{"formula": "self-trapped holes (a peroxide at charge +2) in amorphous In-Ga-Zn oxide (In:Ga:Zn = 4:2:3)", "case": "Fermi level at the conduction band minimum, against the perfect film", "xc": "DD-PBE0", "remark": "a learned potential made the glass; not checked against measurements, and a related check on crystals missed", "standard deviation of formation energies over sites, Fermi level at the valence band edge, charge state +2 [eV]": 0.34}
{"formula": "self-trapped holes (a peroxide at charge +2) in amorphous In-Ga-Zn oxide (In:Ga:Zn = 1:4:1)", "case": "Fermi level at the conduction band minimum, against the perfect film", "xc": "r2SCAN meta-GGA", "remark": "a learned potential made the glass; not checked against measurements, and a related check on crystals missed", "standard deviation of formation energies over sites, Fermi level at the valence band edge, charge state +2 [eV]": 0.47}